formula, system, method, remark, mean length of the stretching bonds [Å], Cartesian force constant between the bond's two atoms (along the bond) [eV/Å²], share of the named motion in the band [%]
dimerized Si(100)-(2×1) slab with one Si–OH and one Si–H bond per dimer (all Si–OH on the same side of the row), "band of the antisymmetric C-H stretch of CH2 bonded to C and N (mixed with the antisymmetric C-H stretch of CH3 bonded to N; the higher in wavenumber of 2 such; one mode per cell) at the reacting site after the step O-H* + Hf(NEtMe)4 → O-Hf(NEtMe)3* + HNEtMe, 1.2 nm² cell", r2SCAN+rVV10, the product may have lower forms, 1.100, 27.7, 73